Task: estimate the DFT (r2SCAN) result for the (20-1) surface of CaV4O11 in C2/m.
Answer: specific surface energy 0.39 J/m^2

Task: estimate the r²SCAN+rVV10 result for K₂HgZn₂GeTe₆(110) surface in C2/c, No. 15.
Answer: specific surface energy 0.32 J/m^2

Task: estimate the DFT (r2SCAN) result for MgCd₂ZnO₄(110) surface in Imma, No. 74.
Answer: specific surface energy 0.79 J/m^2

Task: estimate the DFT (r2SCAN) result for MnFeNi₂B₃(201) surface in Pnma, No. 62.
Answer: specific surface energy 2.57 J/m^2

Q: What does DFT (r2SCAN) give for strontium tungsten oxide(100) surface in P2₁/c, No. 14?
A: The specific surface energy is 0.41 J/m^2.

Q: What does DFT (r2SCAN) give for MgNbB₄(012) surface in Pmma, No. 51?
A: The specific surface energy is 2.60 J/m^2.

Task: estimate the DFT (r2SCAN) result for CaTa₂SbO₃N₃(101̄1) surface in R3, No. 146 (remark: perhaps lowered by a distortion).
Answer: specific surface energy 0.99 J/m^2

Task: estimate the r²SCAN+rVV10 result for SiS₂F₁₂(0001) surface in R3̄m, No. 166.
Answer: specific surface energy 0.08 J/m^2

Q: What does DFT (r2SCAN) give for Zn₂P₂S(112) surface in I4̄m2, No. 119?
A: The specific surface energy is 0.61 J/m^2.

Task: estimate the DFT (r2SCAN) result for Sc₄TiO₈(010) surface in Amm2, No. 38.
Answer: specific surface energy 0.96 J/m^2

Task: estimate the DFT-PBEsol result for the (001) surface of V3B8 in C2/m.
Answer: specific surface energy 2.85 J/m^2

Q: What does DFT (r2SCAN) give for the (11-2) surface of K4ZnO3 in Cc?
A: The specific surface energy is 0.39 J/m^2.

Q: What does DFT (r2SCAN) give for the (001) surface of BaHfTe3 in Pnma?
A: The specific surface energy is 0.40 J/m^2.

Q: What does DFT (r2SCAN) give for Sc₅Si₂S₃(010) surface in Cmmm, No. 65?
A: The specific surface energy is 0.62 J/m^2.

Q: What does r²SCAN+rVV10 give for lithium gallium sulfide(102) surface in I4̄2d, No. 122?
A: The specific surface energy is 0.74 J/m^2.

Q: What does DFT (r2SCAN) give for the (10-10) surface of CrB2 in P63/mmc?
A: The specific surface energy is 3.21 J/m^2.